DFT results

When a (010) slab of Mn1 Pt2 Zn8 [No. 71] (thickness t = 3.5 Å) is calculated with GGA-PBEsol (remark: not the ground state; doubtful), the spin polarisation near the Fermi level is -32.05 %.
When a (110) slab of Co1 Hf1 Ru1 Sc1 [No. 216] (thickness t = 6.7 Å) is calculated with r²SCAN, the work function φ is 4.25 eV.
We ran r²SCAN on a (001) slab of lithium peroxide [No. 62] (thickness t = 12.3 Å) and found that its surface energy per unit area is 1.04 J/m^2.
We ran r²SCAN+D4 on a neutral As vacancy (8-fold site) in BaSrZnAs2 [Cmc21] (30-atom cell, from the pure elements) (remark: doubtful: it includes the strain energy of another functional's geometry) and found that its ΔE_f is 3.48 eV.